Calculated properties

Within DFT-HSE06, the (La_Hf–Y_Hf) defect complex in ordered Hf0.5Zr0.5O2 [Pc, monoclinic] (polar orthorhombic phase, Hf and Zr in alternate (001) planes, charge -1, spin 1/2, about C1 symmetry, nucleus: La with 8 O at 2.29 to 2.98 Å, part of the defect, 2.29 Å from the atom with the most spin) (remark: this charge is never the stable one; the isotropic part lacks core polarization) is found to have a principal ¹³⁹La hyperfine coupling of smallest magnitude of 80.6 MHz, a middle eigenvalue of the ¹³⁹La hyperfine interaction tensor (ordered by absolute value) of 81.4 MHz and a largest-magnitude principal value of the HFC tensor A(¹³⁹La) of 239 MHz.
Within DFT-HSE06, Si_La in hexagonal La2O3 (charge 0, spin 1/2, about Cs symmetry, nucleus: La with 7 O at 2.39 to 2.85 Å, with the most spin, mean of 2 alike) (remark: hardly checked against measurements for such a metal; this charge is never the stable one; probably depends on the cell's size; the orbital term is left out, and may be large; the isotropic part lacks core polarization) is found to have a principal ¹³⁹La hyperfine coupling of smallest magnitude of 21.4 MHz, a middle eigenvalue of the ¹³⁹La hyperfine interaction tensor (ordered by absolute value) of 22.6 MHz and a largest-magnitude principal value of the HFC tensor A(¹³⁹La) of 53.4 MHz.